Computed values

Si–O bond hydrolysis of the low-k SiCOH model cluster Si(CH3)2F-OSiH3 in liquid water, in neat water with 3 additional explicit waters, associative route; DLPNO-CCSD(T)/CBS//B3LYP-D4 plus ωB97M-V/SMD solvation (remark: this method missed its lab check; a lower path may exist); largest free energy barrier at 25 °C measured from the reactants or any preceding minimum 121.1 kJ mol⁻¹; decadic logarithm of the Eyring–Polanyi rate per bond in s⁻¹ at 25 °C in neat water -8.4
aqueous-phase reaction of H2O with SiH(SiH3)F-SiH3 (Si cluster model) that breaks the Si-Si bond, in pure water, 3 extra waters treated explicitly, associative pathway other than the most favorable one found; ωB97M-V/C-PCM//B3LYP-D4 (remark: this method missed its lab check); largest free energy barrier at 25 °C measured from the reactants or any preceding minimum 111.0 kJ mol⁻¹
aqueous cleavage of the Si-C bond of Si(OH)3-CH=CH2 (a cluster model of a low-k film, as made or after a plasma) by HF2⁻, with 3 extra explicit water molecules and 1 M etchant, via an associative route; ωB97M-V/SMD//B3LYP-D4 (remark: this method missed its lab check); largest free energy barrier at 25 °C measured from the reactants or any preceding minimum 119.8 kJ mol⁻¹; log10 of the per-bond transition state theory rate in s⁻¹ at 25 °C in 1 M etchant -8.2; log10 of the bimolecular Eyring rate constant per bond (L mol⁻¹ s⁻¹, 25 °C, dilute limit) -8.2
aqueous oxidation of the Si-Si bond of Si(OSiH3)(SiH3)(OH)-SiH3 (a cluster model of silicon with oxygen) by HO2⁻, 3 additional explicit water molecules, 1 M etchant, stepwise oxidation; r2SCAN-D4/SMD//B3LYP-D4 (remark: this method missed its lab check); largest free energy barrier at 25 °C measured from the reactants or any preceding minimum 32.1 kJ mol⁻¹; log10 of the per-bond transition state theory rate in s⁻¹ at 25 °C in 1 M etchant 7.2
the aqueous cleavage of the Ga-O bond of [Ga(OH)3-OSi(OH)3]⁻ (a cluster model of a silicate of Ga) by HCl, 3 further explicit waters, etchant at 1 mol/L, its parts already together, an alternative to the lowest path found, a path on which the metal first binds the new group; ωB97M-V/C-PCM//B3LYP-D4 (remark: this method missed its lab check; the vibrations don't confirm a saddle; the metal has fewer neighbors than in many solids, so may react far more easily than its film; the metal may hold too few waters; ωB97M-V's barriers on metals are below measured ones; forms with a further bridge, which can be much lower, were left out); largest free energy barrier at 25 °C measured from the reactants or any preceding minimum 50.3 kJ mol⁻¹
reaction Si(OH)2F-OSiH3 + CH3COOH (aq, Si-O cleavage, SiO2 cluster model), with 3 extra explicit water molecules and 1 M etchant, via an associative route; r2SCAN-D4/SMD//B3LYP-D4 (remark: this method missed its lab check); largest free energy barrier at 25 °C measured from the reactants or any preceding minimum 73.3 kJ mol⁻¹; log10 of the per-bond transition state theory rate in s⁻¹ at 25 °C in 1 M etchant -0.1
the aqueous cleavage of the Si-Ge bond of SiH-Ge at a corner of a ten-atom cage cut from silicon and capped with H, as on a (111) face, with Si elsewhere (a cluster model of SiGe) by OH⁻, 3 further explicit waters, etchant at 1 mol/L, direct path with no adduct; PBE0-D3(BJ)/SMD//B3LYP-D4 (remark: this method missed its lab check; ωB97M-V's barriers for Ge and SiGe are far above those from measured etch rates); largest free energy barrier at 25 °C measured from the reactants or any preceding minimum 55.1 kJ mol⁻¹; log10 of the per-bond transition state theory rate in s⁻¹ at 25 °C in 1 M etchant 3.1
neutral Ga–N bond hydrolysis in Ga(OH)2(H2O)–NHGa(OH)2(H2O) (GaN cluster model) in water, +3 explicit H2O, pure H2O, hydrolysis; r2SCAN-D4/SMD//B3LYP-D4 (remark: this method missed its lab check; the metal has fewer neighbors than in many solids, so may react far more easily than its film; the metal may hold too few waters; ωB97M-V's barriers on metals are below measured ones; forms with a further bridge, which can be much lower, were left out); largest free energy barrier at 25 °C measured from the reactants or any preceding minimum 59.6 kJ mol⁻¹; decadic logarithm of the Eyring–Polanyi rate per bond in s⁻¹ at 25 °C in neat water 2.3
NH4⁺-assisted cleavage by F⁻ of the Si–O bond in a Si(OSiH3)F2-OSiH3 cluster representing SiO2 in water, 3 additional explicit water molecules, 1 M preassociated etchant, associative pathway; r2SCAN-D4/SMD//B3LYP-D4 (remark: this method missed its lab check); largest free energy barrier at 25 °C measured from the reactants or any preceding minimum 35.5 kJ mol⁻¹; log10(k_Eyring/s⁻¹) per bond at 25 °C with 1 mol/L pre-associated etchant 6.6
aqueous cleavage of the Si-Sb bond of SiH2(OH)-SbH2 (a cluster model of antimony-doped silicon) by water, adduct-free direct route in pure H₂O, 3 explicit waters in addition to the reactants; ωB97M-V/SMD//B3LYP-D4 (remark: this method missed its lab check); largest free energy barrier at 25 °C measured from the reactants or any preceding minimum 62.2 kJ mol⁻¹; decadic logarithm of the Eyring–Polanyi rate per bond in s⁻¹ at 25 °C in neat water 1.9
Al-O bond-breaking reaction in wet etching of Al silicate (cluster model [Al(OH)3-OSi(OH)3]⁻) by aqueous HF, microsolvated by 3 extra waters, 1 mol/L etchant, metal binds the entering ligand first; ωB97M-V/SMD//B3LYP-D4 (remark: this method missed its lab check; the metal has fewer neighbors than in many solids, so may react far more easily than its film; the metal may hold too few waters; ωB97M-V's barriers on metals are below measured ones; forms with a further bridge, which can be much lower, were left out); largest free energy barrier at 25 °C measured from the reactants or any preceding minimum 67.6 kJ mol⁻¹; log10 of the per-bond transition state theory rate in s⁻¹ at 25 °C in 1 M etchant 0.9
aqueous cleavage of the Si-N bond of Si(NH2)2F-NHSiH3 (a cluster model of silicon nitride) by NH2OH (by its O), 3 extra explicit H2O, [etchant] = 1 M, associative alternative to the lowest pathway found; ωB97M-V/C-PCM//B3LYP-D4 (remark: this method missed its lab check; ωB97M-V's Si-N barriers are far below those from measured etch rates); largest free energy barrier at 25 °C measured from the reactants or any preceding minimum 67.5 kJ mol⁻¹
acid hydrolysis of the Si–N bond of SiF2-NH in the SiF2NH(SiH2NH)2 ring (silicon nitride cluster model) with H3O⁺ in aqueous solution, 3 additional H2O treated explicitly, etchant at 1 mol dm⁻³, associative route as a second alternative to the lowest found; LC-ωPBE-D3(BJ)/SMD//B3LYP-D4 (remark: this method missed its lab check; rough, as a constrained structure stands in for a saddle; ωB97M-V's Si-N barriers are far below those from measured etch rates); largest free energy barrier at 25 °C measured from the reactants or any preceding minimum 68.7 kJ mol⁻¹
reaction in water of the HF2⁻ anion with the silicon nitride model compound Si(NHSiH3)2(OH)-NHSiH3 to break the Si–N bond, 3 extra explicit H2O, [etchant] = 1 M, associative alternative to the lowest pathway found; r2SCAN-D4/SMD//B3LYP-D4 (remark: this method missed its lab check; ωB97M-V's Si-N barriers are far below those from measured etch rates); largest free energy barrier at 25 °C measured from the reactants or any preceding minimum 59.8 kJ mol⁻¹
Br2-induced oxidation in water of the Al–Sb linkage in an Al(OH)2(H2O)–SbH2 cluster representing AlSb, one-step oxidation, [etchant] = 1 M, 3 extra explicit H2O; ωB97M-V/C-PCM//B3LYP-D4 (remark: this method missed its lab check; the metal has fewer neighbors than in many solids, so may react far more easily than its film; the metal may hold too few waters; ωB97M-V's barriers on metals are below measured ones); largest free energy barrier at 25 °C measured from the reactants or any preceding minimum 29.2 kJ mol⁻¹; log10 of the per-bond transition state theory rate in s⁻¹ at 25 °C in 1 M etchant 7.7
aqueous-phase Si–N bond breaking by H3PO4 in silicon nitride modeled by the Si(NHSiH3)2(OH)-NHSiH3 cluster, 3 extra explicit H2O, [etchant] = 1 M, associative alternative to the lowest pathway found; PBE0-D3(BJ)/SMD//B3LYP-D4 (remark: this method missed its lab check; ωB97M-V's Si-N barriers are far below those from measured etch rates); largest free energy barrier at 25 °C measured from the reactants or any preceding minimum 50.7 kJ mol⁻¹